Calculated properties

Within PBEsol+DMFT, Cr3PdN [Pm-3m] is found to have a largest screened d-shell local moment in the paramagnetic phase of 1.189 Bohr magnetons, a maximum equal-time d-shell moment of 2.390 Bohr magnetons and a quasiparticle mass renormalisation of 2.327.

Within HSE06, orthorhombic YInSc3N5 [Imm2, no. 44] is found to have a computed band gap of 1.61 eV.

Within HSE06, orthorhombic V3Ta2 [Fmmm, no. 69] is found to have an atomic volume of 15.2 Å^3/atom.

Within vdW-DF-cx, cubic ZnRu2W [Fm-3m, no. 225] is found to have an atomic volume of 14.0 Å^3/atom.

Within EAM (force field), orthorhombic CuNiZr4 [Cmmm, no. 65] is found to have a bulk elastic modulus of 111 GPa.

monoclinic PtHf [P21/m, no. 11] was studied in optB86b-vdW (remark: doubtful: it includes the strain energy of another functional's geometry), where its enthalpy of formation equals -1.15 eV atom⁻¹. When PtHf (phase not stated) is measured, the formation enthalpy is -226.7 kJ/mol (crystal structure not reported).

Within BEEF-vdW, tetragonal Al4NP2As [P-4m2, no. 115] is found to have an enthalpy of formation of -0.59 eV atom⁻¹.

Ag2CdSnBr6 [R3] was studied in PBEsol, where its crystallographic density D_x equals 5.450 g/cm³, its mean distance to the closest neighbouring atom equals 2.775 Å, its lattice parameter a equals 7.091 Å, its c equals 19.44 Å and its avg. NN distance at the Ag site (6 neighbors) equals 2.839 Å.

Within PBEsol, tetragonal InFrO2 [I-42d, no. 122] (-1% uniaxial strain along [100]) (remark: without LO-TO splitting) is found to have a maximum zone-center phonon frequency (no LO-TO splitting) of 660 cm⁻¹.

Within PBEsol, tetragonal In2Cu4La [I4/mmm, no. 139] (remark: without LO-TO splitting) is found to have a maximum zone-center phonon frequency (no LO-TO splitting) of 249 cm⁻¹.

Within LDA, triclinic ordered ZrTa0.5Nb2.5S6 [P1, no. 1] (remark: doubtful: it includes the strain energy of another functional's geometry) is found to have an enthalpy of formation of -1.24 eV atom⁻¹.

BaCl4 [P-1] was studied in r2SCAN+D3(BJ)-ATM, where its harmonic average of the effective mass of holes over crystal directions equals 2.350 m_0.

Within BEEF-vdW, hexagonal In3ZnSc3Si2 [P-62m, no. 189] is found to have an enthalpy of formation of -0.30 eV atom⁻¹.

Hf4GaSi [I422] was studied in HSE06, where its average DOS within approximately ±0.2 eV of the Fermi level equals 0.433 states/eV per atom, its isotropic shear modulus μ (Hill approximation) equals 97.10 GPa, its Young's modulus E in the Hill approximation equals 235.2 GPa, its stiffness matrix element C11 equals 247.0 GPa, its stiffness matrix element C12 equals 82.45 GPa and its stiffness matrix element C13 equals 72.62 GPa.

Within PBEsol, tetragonal Al4Fe5Si [P4/mmm, no. 123] is found to have a bulk elastic modulus of 202 GPa.

monoclinic ordered YAl0.5In0.5O3 [Cm, no. 8] (-3% biaxial strain in the (100) plane, other dimensions held) was studied in HSE06, where its computed E_g^dir equals 4.783 eV, its E_strained − E_unstrained equals 30.75 meV per atom and its mean in-plane stress σ_∥ (positive = tensile) equals -13.81 GPa.

Within optB86b-vdW, YRu2GeSi [I4mm] is found to have an atomic volume of 17.1 Å^3/atom.

Within mBEEF, Sc3Ti3Ru2Al4 [I4/mmm] is found to have an enthalpy of formation of -0.51 eV atom⁻¹.

orthorhombic NiCo2PtGe2 [Pmm2, no. 25] was studied in TM (remark: doubtful: it includes the strain energy of another functional's geometry), where its energy of mixing ΔE_mix (reference states: PtNi3Ge2 and PtCo3Ge2, both in space group P4mm) equals 9.689 meV per atom.

Within PBEsol, orthorhombic TaLi3Se2Te2 [Cmm2, no. 35] is found to have an atomic volume of 32.1 Å^3/atom.

trigonal LaBaSi2Ge2 [P-3m1, no. 164] was studied in PBEsol, where its ρ(300 K) equals 43.3 μΩ cm.

hexagonal LiBrF2 [P63/mmc, no. 194] was studied in PBEsol (remark: doubtful), where its total (electronic + ionic) dielectric constant equals 36.7.

Within PET-OMAD-S (machine-learned potential), tetragonal Al2Ru4NbTi [P4/mmm, no. 123] is found to have an isotropic shear modulus μ (Hill approximation) of 111.8 GPa, a Young's modulus E in the Hill approximation of 285.8 GPa, a stiffness matrix element C11 of 362.1 GPa, a stiffness matrix element C12 of 149.0 GPa, a stiffness matrix element C13 of 133.0 GPa and a stiffness matrix element C33 of 380.1 GPa.

Within HSE06, tetragonal IrTi2 [I4/mmm, no. 139] is found to have a stiffness matrix element C13 of 140.5 GPa, a stiffness matrix element C33 of 292.8 GPa, a stiffness matrix element C44 of 145.6 GPa, a VRH Poisson's ratio of 0.245, a polycrystalline P-wave velocity of 5.961 km/s and a speed of sound (shear waves, polycrystal) of 3.463 km/s.

hexagonal NiRh2Mo3 [P-6m2, no. 187] was studied in HSEsol, where its atomic volume equals 13.6 Å^3/atom.

Within LDA (VWN), Ti5Ru4Al [P4/mmm] is found to have an average DOS within approximately ±0.2 eV of the Fermi level of 0.513 states/eV per atom.

hexagonal TiZrHfN3 [P-6m2, no. 187] was studied in r2SCAN, where its atomic volume equals 11.1 Å^3/atom.

Within PBEsol, rhombohedral RhKSe2 [R3m, no. 160] is found to have a θ_D^el of 270.0 K.

Within HSE06, CsLi2F3 [I4/mmm] is found to have an atomic volume of 13.7 Å^3/atom.

Within PBEsol, tetragonal Ga2Co3V [P4/mmm, no. 123] is found to have a wavenumber of the lowest-lying optical phonon at the Brillouin zone centre (negative if imaginary) of 116.1 cm⁻¹.

Ca2ZnPtN [P4/mmm] was studied in mBEEF, where its enthalpy of formation equals -0.61 eV atom⁻¹.

Within r2SCAN+D4, tetragonal Al4Ga3Sr [P4/mmm, no. 123] is found to have an atomic volume of 19.9 Å^3/atom.